Calculations on TaPt2 (Cmcm, #63) with DFT-r2SCAN yield a theoretical density of 19.62 g/cm^3, an energy above the convex hull of competing phases of -64 meV per atom, an energy of cohesion of 7.26 eV/atom and a DOS at EF of 0.35 per eV per atom.
With DFT-r2SCAN, we obtain for Li2Ag5Cd (Pbam, #55) a theoretical density of 8.15 g/cm^3, an energy above the convex hull of competing phases of 8 meV per atom, an energy of cohesion of 2.46 eV/atom and a DOS at EF of 0.28 per eV per atom.